Calculated properties

- monoclinic Ta2Nb3W2 (C2/m): DFT (r2SCAN) color coordinate L* 79, CIELAB a* 1, b* value 1, colour coordinate C* (CIELAB) 2
- rhombohedral BiCrS2 (R-3m): hybrid DFT (HSE06) computed bandgap energy 0.00 eV
- ScRhPtGa (I-4m2): DFT (r2SCAN) number of electrons in occupied 4s states per Ga atom 1.2, EF-referenced center of mass of the occupied Ga 4s partial DOS -7.30 eV, number of electrons in occupied 4p states per Ga atom 2.3, EF-referenced center of mass of the occupied Ga 4p partial DOS -3.82 eV
- monoclinic RbK5Cl6 (C2/m): r2SCAN+rVV10 Bader partial charge averaged over Rb sites 0.84 e, Bader partial charge averaged over K sites 0.85 e, Bader partial charge averaged over Cl sites -0.85 e